cubic CoTi (Pm-3m) was studied in GGA-PBEsol, where its electronic density of states near the Fermi level (within about 0.2 eV) equals 1.066 states/eV per atom, its spin polarization near E_F equals 16.33 % and its max. atomic spin moment m_s equals 0.750 Bohr magnetons.
Within PBE+D3(BJ), trigonal ReMoS2Se2 (P3m1) is found to have an electronic density of states near the Fermi level (within about 0.2 eV) of 0.491 states/eV per atom.